Calculated properties

MACE-MPA-0 (machine-learned potential) run on CsCl-type AlIr, gallium incorporated on the iridium sublattice (Ga_Ir), sublattice concentration 1/16 finished: substitutional energy = 2.71 eV